{"compound": "TaW₆Mo", "space_group": "Cmmm, No. 65", "method": "DFT-r2SCAN", "a-axis lattice constant [Å]": 6.359, "unit-cell parameter b [Å]": 8.996, "c-axis length [Å]": 4.497}
{"compound": "In₅Ga₃TeSe₇", "space_group": "P3m1, No. 156", "method": "r2SCAN+rVV10", "calculated widest band gap in the vicinity of the Fermi level [eV]": 0.367, "calculated E_gap (HOMO-LUMO) [eV]": 0.367}
{"compound": "Ir₂Si", "space_group": "Pnma, No. 62", "system": "(010) slab, film thickness 4.0 Å", "method": "DFT-PBEsol", "electron work function [eV]": 5.20}
{"compound": "Pd₉In₂Sb", "space_group": "P4/mmm, No. 123", "system": "neutral Pd vacancy (V_Pd) (site 4 of 4), 24 atoms per supercell, pure elements as reference", "method": "DFT-HSE06", "remark": "doubtful: it includes the strain energy of another functional's geometry", "defect formation energy [eV]": 1.16}
{"compound": "Zr5Sn4", "space_group": "P63/mcm", "method": "r2SCAN+SOC", "density of states N(E) averaged over approximately E_F ± 0.4 eV [states/eV per atom]": 0.552}
{"compound": "InSiS₃", "system": "neutral In vacancy (V_In) in a sheet, 30 atoms per supercell, pure elements as reference", "method": "DFT (LDA)", "remark": "doubtful: it includes the strain energy of another functional's geometry", "defect formation energy [eV]": 1.68}
{"compound": "rhombohedral LaGaO3", "space_group": "R-3c", "system": "P substituting for O, 4.17% P", "method": "DFT-PBEsol", "total magnetization of the cell [μB]": 1, "largest on-site spin moment [μB]": 0.319}
{"compound": "Y3Sc4N7", "space_group": "R-3m", "system": "Ti substituting for Y (site 1 of 2), 1 in 9", "method": "DFT-HSE06", "remark": "doubtful: it includes the strain energy of another functional's geometry", "ΔE_sub [eV]": 0.15}
{"compound": "Ga₅Al₂P₅As₂", "space_group": "Cm, No. 8", "system": "neutral P vacancy (V_P) (site 4 of 5), 28 atoms per supercell, pure elements as reference", "method": "DFT-r2SCAN", "defect formation energy [eV]": 4.15}
{"compound": "La3YNi4O10", "space_group": "Pm", "method": "DFT-PBEsol", "polycrystalline shear modulus in the Voigt-Reuss-Hill approximation [GPa]": 60.46, "polycrystalline Young's modulus (Hill) [GPa]": 159.4, "highest phonon frequency at q = 0 for the cell used in the calculation [cm⁻¹]": 599.2, "E_mix (ref. La₂Ni₂O₅ and Y₂Ni₂O₅, both P42/m) [meV per atom]": 6.328, "polycrystalline Poisson's ratio ν (Hill average)": 0.318, "longitudinal acoustic velocity (polycrystalline average) [km s⁻¹]": 5.821}
{"compound": "NbRu₅Al₄", "space_group": "P4/mmm, No. 123", "system": "(101) slab, film thickness 8.9 Å", "method": "DFT-PBEsol", "surface energy [J/m2]": 2.84}
{"compound": "Sn₄SiGe₅", "space_group": "Cm, No. 8", "system": "neutral Sn vacancy (V_Sn) (site 3 of 4), supercell of 30 atoms", "method": "DFT-r2SCAN", "average outward displacement of the defect's nearest neighbors [Å]": -0.442, "maximum host-atom displacement [Å]": 0.565}
{"compound": "Ti₃PtC₂", "space_group": "P6₃/mmc, No. 194", "method": "DFT-PBEsol", "density of states N(E) averaged over approximately E_F ± 0.4 eV [states/eV per atom]": 0.544}
{"compound": "H2ZnSO5", "space_group": "C2/c", "system": "neutral Zn-on-S antisite, 36-atom cell", "method": "r2SCAN+rVV10", "total magnetization of the cell [μB]": 4, "largest on-site spin moment [μB]": 0.832}
{"compound": "Mn₃Al₁₀", "space_group": "P6₃/mmc, No. 194", "system": "Al-site As (As_Al) (12-fold site), 1 out of 20", "method": "PBEsol+DMFT", "highest long-lived on-site d-electron moment in the paramagnetic (PM) phase [μB]": 0.632, "largest instantaneous d-shell magnetic moment [μB]": 1.989}
{"compound": "InGa₇P₈", "space_group": "I4̄m2, No. 119", "system": "P-site Ge (Ge_P) (next to 4 Ga), 1 out of 16", "method": "DFT-PBEsol", "remark": "doubtful", "total magnetization of the cell [μB]": 0.174, "largest on-site spin moment [μB]": 0.027}